{"compound": "SrAgF4", "space_group": "I4/mcm", "system": "at a temperature of 300 K", "method": "r2SCAN", "phonon frequency below which 50% of the heat is carried for a grain size of 100 nm [1/cm]": 50, "phonon frequency below which 90% of the heat is carried for a grain size of 100 nm [1/cm]": 209}
{"compound": "Nd3CuGeS7", "space_group": "P6_3", "system": "at a temperature of 300 K", "method": "r2SCAN", "median mean free path of heat-carrying phonons [nm]": 48, "median velocity of the phonons responsible for heat conduction [km s⁻¹]": 2.5, "median lifetime of heat-carrying phonons [ps]": 18}
{"compound": "Hg2PdF8", "space_group": "C2/m", "method": "r2SCAN", "volume [Å³/atom]": 14}
{"compound": "Ba2Ca2BiAsO", "space_group": "I4mm", "system": "conduction electrons", "method": "HSE06 + SOC", "thermopower at 900 K for a doping level of 1e+18 cm⁻³ [uV/K]": -74, "thermopower at 900 K for a doping level of 1e+19 cm⁻³ [uV/K]": -248, "thermopower at 900 K for a doping level of 1e+20 cm⁻³ [uV/K]": -126}